Computed values

crystal  space group  case  functional  remark  result  experiment
tetragonal SnPbSeTe  P4/nmm  (100)-oriented surface, 4.4 Å film  LAK  -  VBM depth below vacuum 4.66 eV  -
trigonal Mg₄GeSiO₈  P3m1  neutral missing magnesium atom (site 1 of 2), 28-atom cell  r2SCAN  -  total magnetic moment per cell 2 μ_B; largest atomic spin magnetic moment 0.357 μ_B  -
monoclinic ordered Al₀.₅Ga₀.₅Cl₃  C2  nanosheet, 1 layer  LDA  doubtful  average electron effective mass 1.20 m₀  -
rhombohedral In₂GaAl₂As₅  R3m  (11-20)-oriented surface, 6.3 Å film  LDA  doubtful: it includes the strain energy of another functional's geometry  surface energy 0.77 J/m²  -
GeSi2N4  P21/m  (010) surface, 7.5 Å film  WC  doubtful: it includes the strain energy of another functional's geometry  surface energy 2.58 J/m²  -
hexagonal Re₃Co  P6₃/mmc  (10-10)-oriented surface, 4.6 Å film  r2SCAN+rVV10  -  D(E) averaged from about 0.2 eV below to about 0.2 eV above EF 0.974 states/eV per atom  -
tantalum disulphide  -  nanosheet, under +1% of biaxial strain in its plane  PBE  -  a 3.373 angstrom; geometric thickness (center to center of the outermost atoms) 3.110 angstrom  -
rhombohedral aluminum(III) oxide  R3m  germanium-on-aluminum substitution (5-fold site), 1 in 14  HSE06  -  calculated largest eigenvalue gap in the neighborhood of the Fermi level 3.449 eV; calculated energy of the lowest unoccupied state relative to the highest occupied state 0.693 eV; largest atomic spin magnetic moment 0.304 μ_B  undoped Al2O3 (α, R-3c): band gap 8.7 eV (single crystal)
orthorhombic ScNbSi₂  Pmn2₁  (100)-oriented surface, 9.2 Å film  PBE  -  E_vac − EF 3.71 eV  -
AlB2-type TaB2  P6/mmm  Nb substituting for Ta, 25% Nb  PW91  -  D(E) averaged from about 0.4 eV below to about 0.4 eV above EF 0.325 states/eV per atom  -
monoclinic In₄GaAlAs₂P₄  Cm  -  HSEsol  -  calculated band gap 1.13 eV  -
gamma-tin difluoride  -  (101)-oriented surface, 8.6 Å film  PBEsol  -  surface energy 0.14 J/m²  -
rhombohedral GePbCSn  R3m  -  PBE+D3(BJ)  -  E_f 0.83 eV atom⁻¹  -
monoclinic CoAuC₂Se₂  Pc  (010)-oriented surface, 11.3 Å film  PBE  -  surface energy -0.20 J/m²  -
NbMoWS6  P1  -  PBE+D3(BJ)  -  V/N 17.5 A^3/atom  -
rhombohedral MgS₂  R-3m  (11-20)-oriented surface, 10.0 Å film  r2SCAN+D4  -  VBM depth below vacuum 5.19 eV  -
tetragonal Li₄SrN₂  I4₁/amd  -  MACE-MPA-0+D3(BJ) (machine-learned potential)  -  elastic stiffness constant C44 15.14 GPa; Poisson's ratio νH in the Hill approximation 0.306; longitudinal sound speed in the polycrystalline material 6.131 km/s; transverse sound velocity vt of the polycrystalline aggregate 3.243 km/s; Debye temperature derived from elastic moduli 456.7 K  -
CdZnS2  P3m1  neutral S vacancy (next to 3 Cd and 1 Zn), 36-atom cell  PBE0@PBE  -  calculated largest eigenvalue gap in the neighborhood of the Fermi level 3.803 eV; calculated energy of the lowest unoccupied state relative to the highest occupied state 3.803 eV  -
half-Heusler ScNiSb  F-43m  neutral scandium self-interstitial, 24-atom cell, from the pure elements  PET-OMat-S (machine-learned potential)  -  E_f 2.19 eV  -
rhombohedral ordered Sn₀.₂₅Si₀.₇₅  R-3m  neutral missing silicon atom (next to 1 Si and 3 Sn), 32-atom cell, Si-rich  LAK  doubtful: it includes the strain energy of another functional's geometry  E_f 1.51 eV  -
rhombohedral ordered PbS₀.₅Se₀.₅  R-3m  (11-20)-oriented surface, 8.5 Å film  WC  doubtful: it includes the strain energy of another functional's geometry  surface energy 0.36 J/m²  -
BeTe  F-43m  (110) surface, 5.9 Å film  PBEsol  -  calculated band gap 1.04 eV  bulk BeTe (zinc blende, F-43m): band gap 2.8 eV (300 K, indirect, optical reflection)
Sn2Si3CGe4  Imm2  (010) surface, 4.0 Å film  r2SCAN  -  E_vac − EF 4.47 eV  -
antiperovskite Ca3SnO  Pm-3m  -  MACE-MPA-0 (machine-learned potential)  -  longitudinal sound speed in the polycrystalline material 5.723 km/s; transverse sound velocity vt of the polycrystalline aggregate 3.480 km/s; Debye temperature derived from elastic moduli 402.0 K  -